Calculated properties

Zn4AuPd3 [No. 123] by GAM => density of states within about 0.4 eV of the Fermi level 0.294 states/eV per atom
zincblende ZnPo, (110) surface, slab thickness = 6.7 Å by r2SCAN+D3(BJ)-ATM+SOC (remark: doubtful: it includes the strain energy of another functional's geometry) => surface energy 0.34 J/m²
Mg2C3 [Pnnm], Ga substituting for Mg, 1 in 12 by hybrid DFT (HSE06) (remark: doubtful: it includes the strain energy of another functional's geometry) => substitution energy 2.59 eV
Zn4SSe3 [P3m1], (11-20) surface, 5.9 Å film by HISS => calculated smallest direct gap 3.807 eV
NiIr2Sc3 [No. 123] by WC (remark: doubtful: it includes the strain energy of another functional's geometry) => energy of formation -0.86 eV per atom
Co3Si [No. 139] by DFT (r2SCAN) => volume 10.6 Å³ per atom
Au [No. 12] by hybrid DFT (HSE06) (remark: doubtful) => density of states within about 0.4 eV of the Fermi level 0.202 states/eV per atom
Pt2La3Si4 [No. 12] by OFR2 => density of states within about 0.4 eV of the Fermi level 0.583 states/eV per atom